| Crystal | Space group | System | Method | Remark | Result |
|---|---|---|---|---|---|
| monoclinic Be2Cd2Zn3S7 | Cm | - | HSE06 | - | calculated widest gap near the Fermi level 3.221 eV; calculated gap between filled and empty levels 3.221 eV |
| orthorhombic La4Pt3Cu | Pmm2 | neutral missing Pt atom (site 1 of 3), vs. pure elements, 32 atoms/cell | PET-MAD-S 1.6 (machine-learned potential) | - | formation energy 2.49 eV |
| monoclinic RuAsTe | P21/c | (001) surface, 11.7 Å thick layer | r²SCAN | - | surface energy 1.12 J/m2 |
| monoclinic KRhSeS | C2/m | - | GGA-PBEsol | doubtful | mean electronic relative permittivity 10.95; long-wavelength refractive index (mean over directions) 3.309 |
| In4Ga3P2As5 | R3m | neutral As vacancy (site 4 of 5), 42-atom cell | SCAN+rVV10 | doubtful: the moment doesn't fit the electron count, so bands are partly filled on this k-mesh | net spin moment of the cell 0.873 μB; largest spin moment on one atom 0.090 μB |
| orthorhombic CoNiGe | Pmc21 | (100) surface, 9.4 Å thick layer | HISS | doubtful | work function 4.78 eV |
| triclinic YNiZn11 | P-1 | neutral antisite Ni on the Zn sublattice (next to 1 Ni, 2 Y and 9 Zn), 26 atoms/cell | HSE06 | - | density of states within about 0.4 eV of the Fermi level 0.332 states/eV per atom |
| orthorhombic BaPbTiSnO6 | Pmmm | - | r²SCAN | - | hole mass (harmonic mean over directions) 0.651 m_e; shear modulus (Hill average) 97.07 GPa; Young's modulus (Hill average) 245.8 GPa; Poisson's ratio (Hill average) 0.266; longitudinal speed of sound in a polycrystal 6.308 km/s; transverse speed of sound in a polycrystal 3.563 km/s |
| Mn4Co3Ni | I4/mmm | (100) surface, 8.0 Å film | MEAM (force field) | - | surface energy 1.34 J/m2 |
| CaMg2PAs | P3m1 | neutral Ca vacancy, 45-atom cell | GGA-PBEsol | doubtful: the moment doesn't fit the electron count, so bands are partly filled on this k-mesh | net spin moment of the cell 1.242 μB; largest spin moment on one atom 0.076 μB |
| Mg2VRh5B2 | P4/mbm | neutral Rh-on-V antisite, 40-atom cell | GGA-PBEsol | - | density of states within about 0.4 eV of the Fermi level 0.425 states/eV per atom; spin polarisation near the Fermi level 5.60 %; net spin moment of the cell 0.649 μB; largest spin moment on one atom 0.330 μB |
| monoclinic Pt5NiGeSi2 | C2 | neutral antisite Pt on the Ge sublattice, vs. pure elements, 36 atoms/cell | MS-PBEl | doubtful: it includes the strain energy of another functional's geometry | formation energy 2.04 eV |
| orthorhombic praseodymium oxide iodide (PrOI) | Cmme | - | HSE06+D3(BJ) | - | largest spin moment on one atom 1.914 μB |
| AgHg2InS4 | Cm | (010) surface, 10.3 Å film | HSE06 | - | ionization energy 6.24 eV |
| orthorhombic Ta4B7P | Pmm2 | pair arrangement: intermediate | OFR2 | doubtful: it includes the strain energy of another functional's geometry | interaction energy of the pair (negative for attraction) -0.943 eV |
| Zr2Ge | - | (100) slab, ~8 Å thick | GGA-PBEsol | - | density of states within about 0.2 eV of the Fermi level 1.182 states/eV per atom |
| rhombohedral Na5LiO6 | R32 | - | r²SCAN | doubtful: the cell and its end members may not have kept one structure | energy of mixing from LiO and NaO in the P-6m2 structure 66.98 meV/atom |
| tetragonal Au8AgZn5 | I-4 | In on the Zn site (site 1 of 2), 1 out of 10 | HSE12 | - | density of states within about 0.4 eV of the Fermi level 0.224 states/eV per atom |
| monoclinic YSc4In3N8 | P2/m | C on the N site (next to 4 In and 2 Sc), 1 out of 16 | r²SCAN | - | lattice constant a 7.938 Å; lattice constant b 3.266 Å; lattice constant c 8.068 Å; mean distance from the doped site to its 6 nearest neighbours 2.325 Å; change in volume per atom 0.800 % |
| stannite-type copper zinc tin sulfide | - | Re on the Sn site, 1 out of 5 | r²SCAN | - | lattice constant a 5.385 Å; lattice constant c 10.78 Å; mean distance from the doped site to its 4 nearest neighbours 2.266 Å; change in volume per atom -1.391 % |
| HfPt2Cu | - | (100) slab, film thickness ca. 8 Å, Miller indices {110} in the underlying tetragonal lattice, Zn substitution at the outermost Cu positions | MS-B86bl | - | density of states within about 0.2 eV of the Fermi level 0.794 states/eV per atom |
| Hf2SnS6 | P-31m | sheet, 2 layers | rVV10 | - | cleavage energy 0.37 J/m2 |
| CrAlB | P2/m | - | HSE06 | - | calculated band gap 0.00 eV |
| tetragonal Y8Ge5Te | I-4 | Si on the Ge site (site 1 of 2), 1 out of 10 | HSE12 | - | density of states within about 0.4 eV of the Fermi level 0.584 states/eV per atom |
| body-centered tetragonal elemental tin | I4/mmm | (101) surface, 7.7 Å thick layer | LDA | doubtful | density of states within about 0.2 eV of the Fermi level 0.519 states/eV per atom |
| AuSnSb | P3m1 | neutral Au vacancy, 27-atom cell, from the pure elements | GGA-PBEsol | doubtful: the cell, or its vacuum, may be too small for this result | formation energy 0.74 eV |
| rhombohedral TeSe2 | R-3m | 2D form, thickness of 5 layers | rev-vdW-DF2 | - | electron affinity 5.48 eV |
| V4W5 | C2/m | (001) surface, 13.0 Å film | HSE12s | - | calculated band gap 0.00 eV |
| ScCo | Pm-3m | (110) surface, 13.0 Å film | GGA-PBEsol | doubtful | work function 3.92 eV |
| trigonal CoAg | P3m1 | Cu on the Ag site (site 1 of 2), 1 out of 18 | GGA-PBEsol | - | density of states within about 0.4 eV of the Fermi level 0.702 states/eV per atom; spin polarisation near the Fermi level -55.84 %; net spin moment of the cell 30.52 μB; largest spin moment on one atom 1.775 μB |
| monoclinic Co6Al5Ga3 | Pm | - | HISS | doubtful: it includes the strain energy of another functional's geometry | energy of mixing from Co3Ga4 and Co3Al4 in the R-3m structure -16.59 meV/atom |
| In2Al3N5 | C2 | (100) surface, 3.6 Å film | HSE06 | - | calculated band gap 1.05 eV |